crystal & space group & functional & result & measured \\
\hline
Ta$_3$Ni$_2$Ga & P$\bar{3}$m1, trigonal & r2SCAN & average volume per atom 14.8 Å³/atom & - \\
Y$_4$Co$_{19}$Ir & P$\bar{6}$m2, hexagonal & r2SCAN & average volume per atom 14.0 Å³/atom & - \\
Mg$_3$HfO$_5$ & Pmma, orthorhombic & r2SCAN & ΔE$_f$ -3.20 eV/atom & - \\
Cu$_3$AlO$_6$ & Ia$\bar{3}$, cubic & r2SCAN & crystallographic density D$_x$ 5.48 g/cm3; E$_{compound}$ − E$_{competing}$ phases 107 meV/atom; cohesion energy 4.42 eV/atom & - \\
FeMoF$_6$ & P$\bar{3}$m1, trigonal & r²SCAN+U & max. atomic moment 4.09 Bohr magnetons; magnetization 0.06 T; energy of the lowest non-ferromagnetic order relative to the ferromagnetic state -58 meV per magnetic atom & - \\
Y2O2(CN2) & Immm & HSE06 & calculated min. direct gap 4.97 eV & - \\
Ti$_2$RuO$_6$ & P2$_1$/c, monoclinic & HSE06 & average altermagnetic spin splitting (HSE06) 0.077 eV & - \\
SrNiIn$_2$O$_5$ & Pbam, orthorhombic & r²SCAN+U & ΔE$_f$ -2.01 eV/atom & - \\
PdSO$_4$ & C2/c, monoclinic & HSE06 & calculated min. direct gap 3.15 eV; calculated E$_{gap}$ with SO coupling 3.15 eV & - \\
CaFe2O4-type MgAl$_2$O$_4$ & - & r2SCAN & crystallographic density D$_x$ 3.95 g/cm3; E$_{compound}$ − E$_{competing}$ phases 90 meV/atom; cohesion energy 6.06 eV/atom & MgAl2O4 (Fd-3m): cohesive energy = 6.101 eV per atom; MgAl2O4 (spinel, Fd-3m): density = 3.58 g/cm³ (transparent ceramic) \\
TiSn$_3$O$_5$ & C2/m, monoclinic & r²SCAN+rVV10 & calculated bandgap 0.00 eV & - \\
fluorite-type SnO2 & Fm-3m & r²SCAN+rVV10 & ΔE$_f$ -1.69 eV/atom & SnO2 (tetragonal, P42/mnm): formation enthalpy = -580.7 kJ/mol (298 K) \\